DFT (PBEsol) predicts that the band of the antisymmetric Mo-O stretch of O bonded to Mo (one mode per cell) at the reacting site after the step Ge-H* + MoO2Cl2 → Ge-MoO2Cl* + HCl on Ge(100)-(2×1):H with one H bonded to each Ge of every dimer (cell area 1.3 nm²) (remark: not checked against measurements; the product may have lower forms; rough, from few k-points) has an infrared intensity (per cell, summed over both in-plane directions) of 150 km/mol.